Simulation summary

r2SCAN+rVV10//rev-vdW-DF2 run on the reaction Rh(CH2CHCH2)(CO)2(g) + 1/2 NH3(g) → Rh(s) + 5/6 CH3CHCH2(g) + 1/2 HCN(g) + 2 CO(g) + 1/2 H2(g) (remark: this method missed its lab check, putting depositions too far uphill) finished: electronic reaction energy = 1.96 eV, reaction free energy with each gas at 1 bar (200 °C) = 0.18 eV, reaction free energy with each gas at 1 bar (300 °C) = -0.14 eV, reaction free energy with each gas at 1 bar (400 °C) = -0.46 eV
LAK ΔSCF on r2SCAN geometries run on amorphous InZnO_x (In/Zn = 1/1), O atom (neighbours In at 2.15 Å (which has 5 O), In at 2.25 Å (6 O), In at 2.30 Å (5 O), In at 2.44 Å (6 O); 2.31 Å from the defect) at interstitial H (charge -1; as H on metal; nearest metals In at 1.7 Å, In at 1.9 Å, In at 2.7 Å, In at 2.8 Å and In at 3.4 Å) (remark: not checked against measurements; a learned potential made the glass; usually not the lowest form at this charge; without the cell's charged background, about 0.2 eV higher per unit of positive charge) finished: core-level O 1s binding-energy shift (relative to its element's mean in the defect-free film) = -0.18 eV
harmonic transition-state theory on RPBE//rev-vdW-DF2 run on surface reaction PF₂_ads → PF_ads + F_ads on IrAl(110), Al/Ir termination (remark: the saddle has no imaginary mode on a rigid slab; an earlier saddle may be higher) finished: log10 of the forward rate constant in s⁻¹ (200 °C) = 7.1, log10 of the forward rate constant in s⁻¹ (300 °C) = 8.1, log10 of the forward rate constant in s⁻¹ (400 °C) = 8.8
optB88-vdW//rev-vdW-DF2 run on CpH adsorbed on Si-terminated hexagonal MoSi2(10-11) (remark: the same calculation in rev-vdW-DF2 missed its lab check on binding energies) finished: harmonic free energy of adsorption at 10 Pa (200 °C) = 0.05 eV, harmonic free energy of adsorption at 10 Pa (300 °C) = 0.32 eV, harmonic free energy of adsorption at 10 Pa (400 °C) = 0.59 eV
r2SCAN ΔSCF run on amorphous Al₂O₃ film between (111)-oriented platinum electrodes, Al atom (bonded to 5 O at 1.81 to 2.02 Å; 3.9 Å into the amorphous Al2O3 from the electrode's outer plane) in a stack (remark: atoms' shifts narrowly missed their lab check; one small model of the interface; the oxide's binding energies are probably too high) finished: core-level Al 2p binding energy (from the Fermi level, calibrated to one measured line) = 74.19 eV
rev-vdW-DF2 run on reaction MoCp(CO)2* → Mo(CO)2* + (Cp)* on Mo(110) (remark: a much lower path may exist; DFT didn't follow the whole path) finished: Mo-C distance in the transition state (breaking bond) = 2.86 Å, magnitude of the transition state's imaginary frequency (rigid slab) = 57 cm-1, net Bader charge on the adsorbate in the transition state = -2.62 e, zero-point correction to the forward barrier = -0.16 eV
r2SCAN run on ZB GaAs, pair made of nitrogen on the arsenic site and hydrogen in an interstitial position, charge +1 (remark: such values missed their lab check; one k-point can split like atoms by about 0.3 eV) finished: initial-state As 3d binding-energy shift from the perfect crystal (mean over 4 atoms 3.9 Å from the defect's centre) = 0.23 eV, initial-state As 3d binding-energy shift from the perfect crystal (mean over 3 atoms 4.0 Å from the defect's centre) = 0.41 eV, initial-state As 3d binding-energy shift from the perfect crystal (mean over 3 atoms 4.1 Å from the defect's centre) = 0.17 eV
rev-vdW-DF2 run on bare W(110), ordered monolayer of the thiol C6H6S (R-SH → RS* + ½ H2, R = phenyl), 3.54 molecules per nm², 1 per cell finished: mean number of bonds to the surface = 3 per molecule, mean bond length from the molecule's S to the surface's W = 2.50 Å